At the HSE06 with spin-orbit coupling where it matters, averaged at 300 K, over all directions level, Be2Ga5P5Se2 (space group R3m) shows a ⟨mh*⟩ (HSE06) of 0.74 m₀. At the HSE06 with spin-orbit coupling where it matters, averaged at 300 K, over all directions level, SrAl2Te4 (space group I422) shows a ⟨mh*⟩ (HSE06) of 0.53 m₀. At the HSE06 with spin-orbit coupling where it matters, averaged at 300 K, over all directions level, aluminum arsenide (space group Pbam) (carriers: holes) shows a ⟨mh*⟩ (HSE06) of 0.67 m₀. At the HSE06 with spin-orbit coupling where it matters, averaged at 300 K, over all directions level, CaBePH (space group P3m1) shows a ⟨mh*⟩ (HSE06) of 0.46 m₀. At the HSE06 with spin-orbit coupling where it matters, averaged at 300 K, over all directions level, CaAl2Te4 (space group I422) shows a ⟨mh*⟩ (HSE06) of 0.52 m₀. At the HSE06 with spin-orbit coupling where it matters, averaged at 300 K, over all directions level, ZnBe2Se3 (space group Imm2) shows a ⟨mh*⟩ (HSE06) of 0.51 m₀. According to HSE06 with spin-orbit coupling where it matters, averaged at 300 K, over all directions, BeCdSn2P4 (space group I-4) has a ⟨mh*⟩ (HSE06) of 0.42 m₀. At the HSE06 with spin-orbit coupling where it matters, averaged at 300 K, over all directions level, Mg2BeTe3 (space group Cmc21) (carriers: holes) shows a ⟨mh*⟩ (HSE06) of 0.80 m₀. According to HSE06 with spin-orbit coupling where it matters, averaged at 300 K, over all directions, Mg2ZnBeTe4 (space group I-42m) has a ⟨mh*⟩ (HSE06) of 0.66 m₀. At the HSE06 with spin-orbit coupling where it matters, averaged at 300 K, over all directions level, In3W4Se11 (space group P321) (carriers: holes) shows a ⟨mh*⟩ (HSE06) of 0.62 m₀. At the HSE06 with spin-orbit coupling where it matters, averaged at 300 K, over all directions level, BaIr2S4 (space group P21/m) (carriers: holes) shows a ⟨mh*⟩ (HSE06) of 1.17 m₀. According to HSE06 with spin-orbit coupling where it matters, averaged at 300 K, over all directions, ZnInAl4As5Te (space group Pmc21) (carriers: holes) has a ⟨mh*⟩ (HSE06) of 0.54 m₀.